Calculated properties

additional Ar atom in a-Ta4N5, in one cell, at the highest saddle of the easiest endless path, with nearby atoms Ta 2.41, N 2.42, N 2.46, N 2.46, Ta 2.47, N 2.49, N 2.60, N 2.65, Ta 2.79, Ta 2.85, Ta 2.88, Ta 3.06 Å away, without zero-point energy; RPBE on rescaled r2SCAN geometries (remark: not checked against measurements; a cell of the glass isn't fully settled; the settled glass's own saddles weren't calculated, which makes the barrier unsure; a most stable site has a host atom moved to another place, and a lower one may have been missed; for H in metallic glasses such barriers are mostly above the measured ones; a learned potential made the glass); activation energy of diffusion 6.19 eV
amorphous Ga2O3, Ga atom (bonded to 5 O; 3.08 Å from the defect) at interstitial H (charge -1; as H on metal; nearest metals Ga at 1.6 Å, Ga at 2.3 Å, Ga at 3.0 Å, Ga at 3.1 Å and Ga at 3.2 Å); r2SCAN (remark: not checked against measurements; a learned potential made the glass; usually not the lowest form at this charge; without the cell's charged background, about 0.2 eV higher per unit of positive charge; with the core hole its sign may differ); initial-state Ga 1s binding-energy shift (relative to its element's mean in the defect-free film) -0.24 eV; initial-state Ga 1s binding-energy shift (relative to the same atom without the defect) 0.05 eV
acid ionization of [Sr(C3H2O4)(H2O)7] to [Sr(C3H2O4)(OH)(H2O)5]⁻ and H⁺ with loss of H2O in aqueous solution, ligand, in any protonation state: malonate; r2SCAN-D4/SMD//B3LYP-D4 with no outer waters and a literature proton hydration energy (remark: the same calculation in ωB97M-V/SMD missed its lab check; the method's mean absolute error on like measurements is 4.0 log units); pKa at 25 °C 18.2
MoBr4 adsorbed on Si-terminated Mo3Si(110) precovered with 7.4 CH3 per nm², 1.35 nm² cell; rev-vdW-DF2 (remark: the layer has a lower arrangement that the search missed); net Bader charge on the adsorbate -0.12 e; work function change on adsorption 0.40 eV; highest harmonic wavenumber of the adsorbate 305 cm-1
HfO2/SiO2/Si(001), added Sb atom (bonded to 1 O at 2.01 Å and 2 Si at 2.54 to 2.56 Å; 0.3 Å into the Si from the Si/SiO2 interface at the channel's upper face) at a Si dangling bond (backed by two Si and one O) with Sb in place of the Si (charge 0; 0.3 Å into the Si from the Si/SiO2 interface at the channel's upper face) in a stack; HSE06 ΔSCF (remark: atoms' shifts narrowly missed their lab check; one small model of the interface); difference of the Sb 3d binding energy from that of gaseous SbH3 (the solid's counted from the valence band maximum of Si, and the gas's from the vacuum level) -7.37 eV
the aqueous equilibrium [Ba(C3H2O4)(H2O)8] ⇌ [Ba(C3H2O4)(OH)(H2O)5]⁻ + 2 H2O + H⁺, ligand, in any protonation state: malonate; ωB97M-V/C-PCM//B3LYP-D4 with no outer waters and a literature proton hydration energy (remark: the same calculation in ωB97M-V/SMD missed its lab check); pKa at 25 °C 19.2
reaction 6 AlH3(N(CH3)3)(g) + 1/2 [ScI3]2(g) → Al3Sc(s) + 3 AlI(g) + 6 N(CH3)3(g) + 9 H2(g); CCSD(T) with measured sublimation enthalpies and rev-vdW-DF2's formation energy of the solid; reaction enthalpy at 298 K 5.54 eV
hydroxylated monoclinic HfO2(-111) with 2.3 terminal and 2.3 bridging OH/nm², reaction (O)2Hf(NEtMe)2* + H2O → (O)2Hf(NEtMe)(OH)* + HNEtMe (co-reactant's ligand exchange; following O-H* + Hf(NEtMe)4 → O-Hf(NEtMe)3* + HNEtMe and then O-H* + O-Hf(NEtMe)3* → (O)2Hf(NEtMe)2* + HNEtMe; the grafted Hf is bonded to three O of the surface), 1.31 nm² surface cell; rev-vdW-DF2//r2SCAN+rVV10 (remark: r2SCAN+rVV10 missed its lab check on barriers; the path ends above the lowest product, and the step's own rise may be far lower); overall barrier (largest rise from any state to a later one, desorption included) 1.18 eV
second transition state in the aqueous cleavage of the Ge-Ge bond of Ge(OGeH3)(GeH3)2-GeH3 (a cluster model of germanium under its native oxide) by OH⁻, 3 further explicit waters, etchant at 1 mol/L, direct path with no adduct; at this point: H transfer; ωB97M-V/SMD//B3LYP-D4; intrinsic atomic orbital charge on the central Ge 0.88 e; intrinsic atomic orbital charge on the leaving Ge -0.06 e
amorphous phase of As2Se3, reaction As-Se + HCl → As-Cl + H-Se of one molecule with one As-Se bond, at one 2.4 Å bond picked as typical, with the attacked As bonded to 3 Se, and the leaving Se to 1 Se and 1 As at an angle of 97° to the bond; rev-vdW-DF2 on r2SCAN+rVV10 geometries (remark: barely checked against measurements; a learned potential made the glass; other bonds change too; probably about 0.2 eV too low, to judge by coupled cluster on molecules; the highest of 2 saddles); activation barrier (from the molecule's lowest state beside the bond) 1.09 eV
HZO in #7, Y_Zr center, polar orthorhombic phase, Hf and Zr in alternate (001) planes, charge +1, spin 1, about C1 symmetry, nucleus: Y with 8 O at 2.14 to 3.04 Å, part of the defect, 2.38 Å from the atom with the most spin; HSE06 (remark: a lower, rearranged state exists; the isotropic part lacks core polarization); isotropic ⁸⁹Y hyperfine coupling a 2.31 MHz; axial ⁸⁹Y hyperfine coupling b (A∥ = a + 2b) -0.33 MHz
4H-silicon carbide in #186, B_C–Ge_Si pair, 4H polytype, charge +1, spin 1, on the hexagonal site of Si and the quasi-cubic site of C, about C1 symmetry, nucleus: Si with 3 C at 1.87 to 1.89 Å and 1 B at 1.99 Å, 1.99 Å from the atom with the most spin; HSE06 (remark: the ground state is unsure; the isotropic part lacks core polarization); isotropic ²⁹Si hyperfine coupling a 7.79 MHz; axial ²⁹Si hyperfine coupling b (A∥ = a + 2b) -9.16 MHz
InGaZnO4 in P2/m, W on In's site next to a vacancy of Ga, with its cations ordered, on the In site with 6 O neighbours at a mean 2.19 Å, net spin 0 μB at charge 0 and 1 μB at charge -1, in a metastable form at charge 0; r2SCAN (remark: the same atoms are lower as another defect; one charge would lose its carrier to a band; from an extrapolated curve; such barriers missed their lab check, and real ones can be far lower); Marcus capture barrier (electron capture at charge 0) 0.40 eV; Marcus capture barrier (hole capture at charge -1) 0.35 eV
silicon nitride in #176, cleavage on the (11-21) plane, β-Si3N4 structure; r2SCAN (remark: this method missed its lab check; a lower structure may be missing; may depend on the slab's thickness; leaves out plastic flow and lattice trapping); Griffith mode-I fracture toughness (lowest over the crack front's directions) 1.45 MPa m^0.5; Griffith mode-I fracture toughness (highest over the crack front's directions) 1.54 MPa m^0.5
Si3N4 on polar GaN surfaces, Si atom (bonded to 4 N at 1.72 to 1.82 Å; 3.0 Å from the defect's centre; 4.1 Å into the amorphous Si3N4 from the interface at the Ga face (0001) of GaN) at an N vacancy (charge +3; 5.1 Å into the amorphous Si3N4 from the interface at the Ga face (0001) of GaN) in a stack; PBEsol ΔSCF on HSE06 geometries (remark: atoms' shifts narrowly missed their lab check; one small model of the interface; includes a wider rearrangement of the stack; a lower structure may be missing; the frozen core made Si's shifts 12% too large in test molecules); core-level Si 2p binding-energy shift (relative to the same atom without the defect) 1.46 eV; initial-state part of the Si 2p shift (relative to the same atom without the defect) 1.53 eV; final-state (screening) part of the Si 2p shift (relative to the same atom without the defect) -0.07 eV
the second intermediate in the aqueous oxidation of the Si-C bond of SiF3-CH2SiH3 (a cluster model of SiC or SiCO) by HO2⁻, 3 further explicit waters, etchant at 1 mol/L, multistep oxidation; at this point: adduct; B3LYP-D4/C-PCM; Si-C distance (bond to the leaving group) 1.910 Å
gaseous V(NtBu)I3, name: (tert-butylimido)triiodovanadium; PBE0-D3(BJ)//ωB97X-D3(BJ) (remark: not checked against measurements); adiabatic ionization energy 8.68 eV
amorphous Ga-Zn oxide (Ga:Zn = 2:1), Ga atom (neighbours O at 1.83, 1.83 and 1.94 Å; H at 1.60 Å; nearest metal Zn at 2.80 Å; 1.6 Å from the defect) at an O vacancy holding one H (charge +1; as H on metal; the missing O was bonded to 2 Ga and 2 Zn; nearest metals Ga at 2.2 Å, Zn at 2.4 Å, Ga at 2.4 Å, Zn at 2.6 Å and Ga at 3.5 Å); HSE06 on r2SCAN geometries (remark: such values missed their lab check; a learned potential made the glass); quadrupole coupling C_Q of ⁷¹Ga 26.2 MHz; field-gradient asymmetry η 0.46
wurtzite aluminum nitride, Zn_Al–Zr_Al pair, most stable geometry for each charge state; HSE06 (remark: not checked against measurements); relaxation volume (charge +1, Fermi level at the valence band top) 12.3 Å³; relaxation volume (charge +1, Fermi level at the conduction band bottom) 19.3 Å³; slope of the formation energy with tensile biaxial strain in the (001) plane (charge +1, Fermi level at the valence band top) -249 meV/%; slope of the formation energy with tensile strain under uniaxial stress along [100] (charge +1, Fermi level at the valence band top, minimum over orientations) -89 meV/%; slope of the formation energy with tensile strain under uniaxial stress along [100] (charge +1, Fermi level at the valence band top, maximum over orientations) -88 meV/%
diamond-cubic germanium, Pd_Ge center, most stable geometry for each charge state; HSE06 (remark: the spin is unsure); transition level above valence band (0/-1) 0.46 eV; pressure coefficient of the transition level's height above the valence band (0/-1) 8 meV/GPa; pressure coefficient of the transition level's depth below the conduction band (0/-1) 43 meV/GPa
amorphous oxide of In and Zn in the atomic ratio 1:2, O atom (bonded to 1 In and 2 Zn; to 1 In and 3 Zn without the defect; 2.41 Å from the defect) at an O vacancy (charge +2; the missing O was bonded to 2 In and 1 Zn; nearest metals In at 2.1 Å, Zn at 2.2 Å, In at 2.3 Å, Zn at 2.6 Å and Zn at 3.2 Å); r2SCAN (remark: not checked against measurements; a learned potential made the glass; without the cell's charged background, about 0.2 eV higher per unit of positive charge; with the core hole its sign may differ); initial-state O 1s binding-energy shift (relative to its element's mean in the defect-free film) 0.28 eV; initial-state O 1s binding-energy shift (relative to the same atom without the defect) 0.10 eV
Ti2CN in I41/amd, interstitial Zn, an ordered alloy; r2SCAN (remark: not checked against measurements); solution energy (against bulk Zn) 8.02 eV
H abstraction from HCOOH* forming HCOO* and H* on Mo(110) functionalized with 2.3 acac per nm², 1.75 nm² cell, acac: acetylacetonate; rev-vdW-DF2 (remark: this method missed its lab check on clean surfaces' barriers; the layer has a lower arrangement that the search missed); activation barrier from the adsorbed reactant 0.36 eV; reverse activation barrier from the separately adsorbed products 1.49 eV
reaction Cu(hfac)(cod)* → Cu(cyclo[CCH2CH2CHCHCH2CH2CH])(hfac)* + H* on Al-terminated θ-CuAl2(001) precovered with 13.7 H per nm², 1.83 nm² cell, cod: 1,5-cyclooctadiene, hfac: hexafluoroacetylacetonate; RPBE//rev-vdW-DF2 (remark: the surface itself rearranges; the layer rearranges into a higher form than its reference, and a lower one may exist; an adsorbed state may be short-lived; it may split as it lands; the barrier may be too high, as the path starts above the reactants' lowest state; may include a further rebuilding of the surface; a lower path, on which other bonds change too, may exist); activation barrier from the adsorbed reactant 3.16 eV
wurtzite GaN in P63mc, Sr on Ga's site, charge 0, spin 1/2, about Cs symmetry; r2SCAN on HSE06 geometries; net spin on all the Ga atoms -0.02 electrons; net spin on all the N atoms 0.98 electrons; net spin on all the Sr atoms 0.04 electrons
amorphous oxide of In and Ga in the atomic ratio 1:5, O atom (bonded to 3 Ga; 2.57 Å from the defect) at an O vacancy holding one H (charge +1; as H on metal; the missing O was bonded to 3 Ga; nearest metals Ga at 1.8 Å, Ga at 2.0 Å, Ga at 2.1 Å, Ga at 3.1 Å and Ga at 3.6 Å); LAK on r2SCAN geometries (remark: such values missed their lab check; a learned potential made the glass); quadrupole coupling C_Q of ¹⁷O 4.55 MHz
amorphous phase of In-Ga-Zn-O with 4:2:3 cation stoichiometry, O atom (bonded to 1 Ga and 3 Zn; 3.30 Å from the defect) at an O vacancy holding one H (charge -1; as H on metal; the missing O was bonded to 1 In, 1 Ga and 2 Zn; nearest metals Ga at 1.7 Å, Zn at 1.9 Å, Zn at 1.9 Å, In at 2.6 Å and Ga at 3.2 Å); HSE06 on r2SCAN geometries (remark: such values missed their lab check; a learned potential made the glass; metals trap two of the electrons, and in HSE06 such forms are almost never as stable as charge +1); quadrupole coupling C_Q of ¹⁷O 2.64 MHz
wz-Al0.75Sc0.25N:Mg,Si with 8.33% Mg and 8.33% Si as percentages of all cation sites, zero stress, one Al28Sc12Si4Mg4N48 SQS supercell, coherent switching path through the planar layered-hexagonal structure; PBEsol (remark: the same calculation in r2SCAN+rVV10 missed its lab check; real films switch at far lower fields); intrinsic coercive field from the path's steepest slope (forward) 13.2 MV/cm; intrinsic coercive field from the path's steepest slope (backward) 13.1 MV/cm
outward hopping of S atoms at the CoAl(110) surface with Al/Co termination, S at 1.5 atoms/nm², initial state the most stable site 2.15–4.3 Å beneath the surface, final state the most stable surface site; BEEF-vdW on rescaled rev-vdW-DF2 geometries (remark: not checked against measurements; magnetic, but relaxed without spin; metastable, as a structure with a displaced host atom lies lower; the saddle leads to a state with a displaced host atom; not the effective barrier, as the route passes a lower minimum that would trap the atom); energy of the saddle point relative to the starting site (without zero-point energy) 1.26 eV
amorphous In-Ga-Zn oxide (In:Ga:Zn = 1:3:2), O atom (bonded to 2 Ga and 1 Zn; 3.92 Å from the defect) at interstitial H (charge -1; as H on metal; nearest metals Zn at 1.7 Å, Zn at 1.7 Å, Ga at 2.6 Å, Ga at 3.0 Å and Zn at 3.6 Å); HSE06 on r2SCAN geometries (remark: such values missed their lab check; a learned potential made the glass; usually not the lowest form at this charge); quadrupole coupling C_Q of ¹⁷O 5.62 MHz
titanium nitride in #225, C hopping between interstitial positions, stable configuration: substitutional C on the N sublattice plus the ejected N atom; r2SCAN + harmonic transition-state theory (remark: not checked against measurements; a lower path may have been missed; most of the impurity would be trapped at vacancies, so a measured diffusivity would be lower); log10 of the diffusivity in m²/s (100 °C) -33.2; log10 of the diffusivity in m²/s (400 °C) -21.5; log10 of the diffusivity in m²/s (800 °C) -16.1; activation energy of diffusion (Arrhenius slope at 400 °C) 1.94 eV; log10 of the diffusion prefactor D0 in m²/s (400 °C) -7.0
additional B atom in a-Ru50Ta50, model-averaged, top saddle of the lowest-energy percolating diffusion path; r2SCAN (remark: a learned potential made the glass); distance from B to the nearest host atom 2.01 Å; coordination number of B 6.3